First-principles data

TaNbB4 [Pmmm], compare: mixture | PBE against the same mixture | formation energy from competing phases (GGA-PBE) 19 meV atom⁻¹
V₂B₃ [Cmcm, orthorhombic], compare: mixture | PBE against the same mixture | formation energy from competing phases (GGA-PBE) -3 meV atom⁻¹
Zr₂AlC MAX phase, compare: mixture | PBE against the same mixture | formation energy from competing phases (GGA-PBE) 17 meV atom⁻¹
BaSn₃ [P6₃/mmc, hexagonal], compare: mixture | PBE against the same mixture | formation energy from competing phases (GGA-PBE) -25 meV atom⁻¹